When the (001) surface of TiCu4 (Pnma) (12.8 Å film) is calculated with HSE, the calculated band gap is 0.00 eV. When the (010) surface of Ca5MgS6 (C2/m) (17.7 Å film) is calculated with HSE12s, the calculated smallest direct gap is 3.357 eV. When the Ca1 Mn1 P2 Rh1 (100) surface (I-4m2) (5.9-Å-thick slab) is calculated with GGA-PBEsol (remark: doubtful), the vacuum work function is 3.94 eV. We ran r²SCAN on Sc7 Sn2 Te2 (Imm2) and found that its V/N is 24.2 Å^3/atom. We ran r²SCAN+rVV10 on a neutral Cu interstitial in La2PoH4 (R-3m) (49-atom cell) and found that its calculated largest energy gap near the Fermi level is 1.530 eV and its calculated energy gap between occupied and unoccupied states is 0.000 eV. When the As1 Ga3 In1 N3 (010) surface (Cm) (8.7-Å-thick slab) is calculated with r²SCAN, the calculated smallest direct gap is 0.513 eV. We ran HSE on the Au1 Br4 Cl2 Cu1 Rb2 (100) surface (I4/mmm) (7.4-Å-thick slab) and found that its calculated band gap is 1.58 eV. We ran r²SCAN on a substitutional ruthenium impurity at the cobalt site (RuCo) in Al2 Co1 Rh1 (Fm-3m) (site fraction 1/8) and found that its length of lattice vector a is 5.836 Å, its average nearest-neighbor distance at the 8-coordinate dopant site is 2.541 Å and its change in cell volume per atom is 0.931 %. When In5 N2 P2 Sb1 (I-4m2) is calculated with PET-OMAD-S (machine-learned potential), the V/N is 22.5 Å^3/atom. We ran HSE on the (110) surface of Sc2Cu2Sn (Cmmm) (11.9 Å film) and found that its density of states N(E) averaged over approximately E<sub>F</sub> ± 0.2 eV is 0.551 states/eV per atom. When a neutral vacancy on the iridium sublattice (VIr) in Fe1 Ir1 Ti2 (Fm-3m) (supercell of 32 atoms) is calculated with r²SCAN (remark: doubtful), the average nearest-neighbor outward relaxation at the defect site is -0.081 Å and the maximum host-atom displacement is 0.081 Å. When the (001) surface of silver metaborate (AgBO<sub>2</sub>) (C2/c) (5.7-Å-thick slab) is calculated with HSE, the calculated band gap is 4.01 eV. When a substitutional arsenic impurity at the selenium site (AsSe) (site 1 of 2) in a sheet of In2 S1 Se2 (site fraction 1/8) is calculated with r²SCAN, the total spin moment per cell is 1 μ_B and the largest local magnetic moment (spin contribution) is 0.496 μ_B. We ran GGA-PBEsol on perovskite CaNbO<sub>3</sub> and found that its density of states N(E) averaged over approximately E<sub>F</sub> ± 0.4 eV is 0.349 states/eV per atom. When a neutral vacancy on the oxygen sublattice (VO) (site 4 of 8) in O8 Si1 Ti3 (Pm) (24-atom supercell, referenced to the pure elements) is calculated with r²SCAN, the ΔE<sub>f</sub> is 4.64 eV. When a neutral vacancy on the oxygen sublattice (VO) in O2 Sc5 (P-1) (supercell of 28 atoms) is calculated with GGA-PBEsol, the density of states N(E) averaged over approximately E<sub>F</sub> ± 0.4 eV is 1.109 states/eV per atom. When the Ir1 Rh2 Ti3 (110) surface (P4/mmm) (8.2-Å-thick slab) is calculated with r²SCAN, the density of states N(E) averaged over approximately E<sub>F</sub> ± 0.2 eV is 0.726 states/eV per atom. We ran optPBE-vdW on a substitutional phosphorus impurity at the sulfur site (P<sub>S</sub>) (4-fold site) in Mg1 S8 V4 (F-43m) (site fraction 1/32) and found that its total spin moment per cell is 22.97 μ_B and its largest local magnetic moment (spin contribution) is 1.457 μ_B. We ran rVV10 on a two-dimensional crystal of Br2 O2 Pb4 S1 (C2/m) (1 layer thick) and found that its conduction band minimum below the vacuum level is 3.95 eV. When a neutral vacancy on the palladium sublattice (VPd) (11-fold site) in Pd5 Si1 Ti1 (P4/mmm) (28-atom supercell, referenced to the pure elements) is calculated with MACE-MPA-0 (machine-learned potential), the ΔE<sub>f</sub> is 1.92 eV. When neutral antisite germanium on the tellurium sublattice (GeTe) (3-fold site) in ordered Sn<sub>0.2</sub>Ge<sub>0.8</sub>Se<sub>0.6</sub>Te<sub>0.4</sub> (P1) (30-atom supercell, referenced to the pure elements) is calculated with r²SCAN, the ΔE<sub>f</sub> is 1.42 eV. When the Co1 Cu2 Pt1 (100) surface (I-4m2) (7.4-Å-thick slab) is calculated with SCAN+rVV10 (remark: doubtful: it includes the strain energy of another functional's geometry), the surface energy σ is 1.76 J m-2. We ran GGA-PBEsol on Al substituting for Sn (next to 4 S and 2 Se) in Hf2Sn2S7Se (Pm) (1 in 4) (remark: doubtful: it includes the strain energy of another functional's geometry) and found that its substitutional energy is -1.05 eV. We ran r²SCAN on Mg2PdAu6 (C2/m) and found that its density of states N(E) averaged over approximately E<sub>F</sub> ± 0.4 eV is 0.276 states/eV per atom.